Crystal  Symmetry  Case  Theory  Remark  Result
WCo7  Fm-3m, cubic  -  DFT-r2SCAN  -  lowest optical phonon at the zone centre (negative if imaginary) 91.53 cm⁻¹
ordered Hg0.25Zn0.75Se  P-4m2, tetragonal  -  DFT-r2SCAN  -  lowest optical phonon at the zone centre (negative if imaginary) 26.71 cm⁻¹
Ca2MgPt4Ge3  P-4m2  -  PET-OMat-S (machine-learned potential)  -  lowest optical phonon at the zone centre (negative if imaginary) 44.59 cm⁻¹
SrSn2Te3  Immm, orthorhombic  -  DFT-r2SCAN  -  lowest optical phonon at the zone centre (negative if imaginary) -50.65 cm⁻¹
Ru4Pd5  I4/mmm, tetragonal  -  SevenNet-l3i5 (machine-learned potential)  -  lowest optical phonon at the zone centre (negative if imaginary) 80.51 cm⁻¹
CS2  Cmce, orthorhombic  at p = 2 GPa  r2SCAN+D3(BJ)  -  lowest optical phonon at the zone centre (negative if imaginary) 60.18 cm⁻¹
C4H11NO2Te  Pmn21, orthorhombic  -  rVV10  -  lowest optical phonon at the zone centre (negative if imaginary) 23.27 cm⁻¹
Y2NBi  P4/nmm, tetragonal  -  PET-MAD-S 1.6 (machine-learned potential)  -  lowest optical phonon at the zone centre (negative if imaginary) 50.68 cm⁻¹
SnWS4  R3m, rhombohedral  -  r2SCAN+rVV10  -  lowest optical phonon at the zone centre (negative if imaginary) 22.74 cm⁻¹
Ni6Ge2Si  P-62m  -  PET-OMat-S (machine-learned potential)  -  lowest optical phonon at the zone centre (negative if imaginary) 112.0 cm⁻¹
gray As  R-3m  -2.4% biaxial strain in the (0001) plane  rev-vdW-DF2  -  lowest optical phonon at the zone centre (negative if imaginary) 191.6 cm⁻¹
HgInAsS  R3m  -  PET-MAD-S 1.6 (machine-learned potential)  -  lowest optical phonon at the zone centre (negative if imaginary) 24.02 cm⁻¹
RbReO4  I41/a  -  DFT-PBEsol  -  lowest optical phonon at the zone centre (negative if imaginary) 42.07 cm⁻¹; mean electronic relative permittivity 2.681; long-wavelength refractive index (mean over directions) 1.637; birefringence (extraordinary less ordinary index) 0.030
Ag3VS3Te  R3m  -  DFT-r2SCAN  -  lowest optical phonon at the zone centre (negative if imaginary) 35.34 cm⁻¹
Zr2Ni3Cu3  R32, rhombohedral  -  MACE-MPA-0 (machine-learned potential)  -  lowest optical phonon at the zone centre (negative if imaginary) 72.82 cm⁻¹
Mo3Se4  R-3m, rhombohedral  -  rVV10  not the ground state  lowest optical phonon at the zone centre (negative if imaginary) 41.56 cm⁻¹
FeAu5  Cmmm  -  EAM (force field)  not the ground state  lowest optical phonon at the zone centre (negative if imaginary) 72.34 cm⁻¹
Ca2ZnO3  P-3m1, trigonal  -  MACE-MPA-0 (machine-learned potential)  -  lowest optical phonon at the zone centre (negative if imaginary) 87.22 cm⁻¹
ordered Hf0.5Zr0.5  P-6m2, hexagonal  -  DFT (LDA)  -  lowest optical phonon at the zone centre (negative if imaginary) 73.57 cm⁻¹
FeGa2  P4/mmm, tetragonal  -  MACE-MPA-0 (machine-learned potential)  not the ground state  lowest optical phonon at the zone centre (negative if imaginary) 122.3 cm⁻¹
Ag5Cu3  I4mm, tetragonal  -  PET-OMAD-S (machine-learned potential)  -  lowest optical phonon at the zone centre (negative if imaginary) 85.29 cm⁻¹
Sc2Bi2Sb2S9  Cm, monoclinic  -  PET-OMAD-S+D3(BJ) (machine-learned potential)  -  lowest optical phonon at the zone centre (negative if imaginary) 49.69 cm⁻¹
NiAs-type PdTe  -  [1-100]–[0001] shear strain: +2.25%  DFT-r2SCAN  -  lowest optical phonon at the zone centre (negative if imaginary) 73.00 cm⁻¹
HfTaNb2W4  C2/m, monoclinic  -  PET-OMat-S (machine-learned potential)  -  lowest optical phonon at the zone centre (negative if imaginary) 114.3 cm⁻¹